{"formula": "NbMoWSe₆", "sg": "#8", "xc": "optB88-vdW", "remark": "doubtful: it includes the strain energy of another functional's geometry", "formation energy [eV per atom]": -0.68}
{"formula": "MnRuCoSn", "sg": "#216", "xc": "HSE06", "remark": "doubtful: it includes the strain energy of another functional's geometry", "formation energy [eV per atom]": -0.20}